{"formula": "Si vacancy close to the SiO2/strained Si0.5Ge0.5(001) interface (in-plane lattice constant of Si)", "case": "in the Si0.5Ge0.5, 7.9 Å away from interface 1, site bonded to 2 germanium and 2 silicon atoms", "xc": "HSE06", "remark": "one site in one model; one charge is only metastable; the defect moves or rebonds away from this site; this method missed its lab check", "-2/-3 CTL relative to the Si0.5Ge0.5 VBM [eV]": 1.03, "trap depth below the Si0.5Ge0.5 conduction band edge, -2/-3 transition [eV]": -0.30, "trap energy ET − EV for the -2/-3 transition, with respect to the a-SiO2 valence band [eV]": 5.00, "EC − Et (-2/-3, a-SiO2) [eV]": 2.47}